First-principles data

Compound & Space group & Method & Remark & Result \\
\hline
HfH2SeS & C2/m & vdW-DF-cx & - & atomic volume 20.5 Å3/atom \\
TiPdPtTe3Se3 & R3 & optB88-vdW & doubtful: the cell and its end members may not have kept one structure & mixing energy relative to Ti₂PdTe₃Se₃ and PdPt₂Te₃Se₃ in the R3 structure 38.98 meV atom⁻¹ \\